DFT results

1. TiSiC2 [P-4m2]: SOGGA energy of formation 0.0 eV per atom
2. ordered Ga0.75Al0.25N [No. 25], point defect C_N (next to 1 Al and 3 Ga), substituted fraction x = 1/16: r²SCAN lattice constant a 3.178 Å, lattice constant b 6.347 Å, lattice constant c 4.455 Å, mean distance from the doped site to its 4 nearest neighbours 1.980 Å, change in volume per atom 0.914 %
3. Nb4Cr2RuPd [No. 6]: PBEsol computed band gap 0.0 eV
4. V2MoFe [P4/mmm], Cu substituting for Fe, 1 in 8: HSEsol density of states within about 0.4 eV of the Fermi level 0.322 states/eV per atom
5. Au3VSe4 [No. 215]: rSCAN energy of formation -0.3 eV per atom
6. Cu5AgO2 [No. 8]: PBEsol bulk modulus 124 GPa
7. SrAgCu2Sb2 [P-3m1], (10-10) surface, 7.6 Å film: WC computed band gap 0.0 eV
8. K8Au4P2BiSb [No. 44]: PBEsol energy of mixing from K4Au2PBi and K4Au2PSb in the Amm2 structure 0.144 meV/atom